Calculated properties

At the SOGGA level, neutral H(i) in As2HfS2Zr in #5 (30 atoms per supercell) shows a density of states within about 0.4 eV of the Fermi energy of 0.146 states/eV per atom.
According to rVV10, Mg substituting for Al in Pt3Al in I4/mcm (25% Mg) has a density of states within about 0.4 eV of the Fermi energy of 0.636 states/eV per atom.
At the GGA-PBEsol level, TaW4 in I4/m shows a density of states within about 0.4 eV of the Fermi energy of 0.386 states/eV per atom.
At the SG4 level, AuSrZn11 in #2 shows a density of states within about 0.4 eV of the Fermi energy of 0.319 states/eV per atom.
At the EV93 level, Co2Mo4NbTa2 in #12 shows a density of states within about 0.4 eV of the Fermi energy of 0.799 states/eV per atom, a spin polarization around the Fermi energy of -1.36 % and a largest on-site spin moment of 1.382 μB.
At the GGA-PBEsol level, neutral Ni(i) in As3Ni4Y2Zn in #115 (30 atoms per supercell) shows a density of states within about 0.4 eV of the Fermi energy of 0.523 states/eV per atom.
At the MS-B86bl level, Ag3Pd in #194 shows a density of states within about 0.4 eV of the Fermi energy of 0.294 states/eV per atom.
At the r²SCAN level, neutral V(Zn) (site 2 of 4) in Ca3SrZn8 in #156 (36 atoms per supercell) shows a density of states within about 0.4 eV of the Fermi energy of 0.465 states/eV per atom.
According to GGA-PBEsol, neutral V(Sn) (site 1 of 2) in GaPt12Sn3 in #123 (32 atoms per supercell) has a density of states within about 0.4 eV of the Fermi energy of 0.567 states/eV per atom.
At the SOGGA level, Li(Ga) in AlGa4Ir in #140 (on 1 of 16 sublattice sites) shows a density of states within about 0.4 eV of the Fermi energy of 0.364 states/eV per atom.
According to HISS, Au(Ru) in Co2NiRu in #123 (25% Au doping) has a density of states within about 0.4 eV of the Fermi energy of 0.261 states/eV per atom, a spin polarization around the Fermi energy of -39.65 %, a total spin moment per cell of 26.61 μB and a largest on-site spin moment of 2.185 μB.
At the r²SCAN level, indium-site vanadium in Cu3Au-type InPt3 (on 1 of 8 sublattice sites) shows a density of states within about 0.4 eV of the Fermi energy of 0.609 states/eV per atom.
According to HSE, neutral V(Ta) (site 1 of 2) in MoTa3 in #71 (36 atoms per supercell) has a density of states within about 0.4 eV of the Fermi energy of 0.821 states/eV per atom.
According to r²SCAN, neutral V(Ru) (site 3 of 3) in Al4CuRu3 in #123 (32 atoms per supercell) has a density of states within about 0.4 eV of the Fermi energy of 0.340 states/eV per atom.
At the r²SCAN level, Co substituting for Ni (site 4 of 5) in Pt2PdNi5 in R3m (20% Co) shows a density of states within about 0.4 eV of the Fermi energy of 0.945 states/eV per atom, a spin polarization around the Fermi energy of -66.02 %, a total spin moment per cell of 5.699 μB and a largest on-site spin moment of 2.022 μB.
At the LAK level, O(N) (site 3 of 5) in C3N5Nb5V3 in #156 (20% O doping) shows a density of states within about 0.4 eV of the Fermi energy of 0.396 states/eV per atom.
According to r²SCAN, NbS3Te3W2 in #8 has a density of states within about 0.4 eV of the Fermi energy of 0.323 states/eV per atom.
At the OFR2 level, CrV5W2 in #139 shows a density of states within about 0.4 eV of the Fermi energy of 1.153 states/eV per atom.
At the r²SCAN level, Bi(Nb) (site 1 of 2) in HfN4Nb2Zr in #156 (on 1 of 8 sublattice sites) shows a density of states within about 0.4 eV of the Fermi energy of 0.254 states/eV per atom.
According to r²SCAN, AlCa2MnO5 in #8 has a density of states within about 0.4 eV of the Fermi energy of 0.072 states/eV per atom, a spin polarization around the Fermi energy of 100 % and a largest on-site spin moment of 3.471 μB.
At the HSE level, BeCu in #221 shows a density of states within about 0.4 eV of the Fermi energy of 0.217 states/eV per atom.
At the OFR2 level, CHf2N2Nb2 in #44 shows a density of states within about 0.4 eV of the Fermi energy of 0.415 states/eV per atom.
At the LDA level, Mo2V2S5Se3 in Pm shows a density of states within about 0.4 eV of the Fermi energy of 0.547 states/eV per atom.
At the GGA-PBEsol level, neutral V(W) (site 1 of 3) in Mo3N7TaW3 in #8 (42 atoms per supercell) shows a density of states within about 0.4 eV of the Fermi energy of 0.405 states/eV per atom.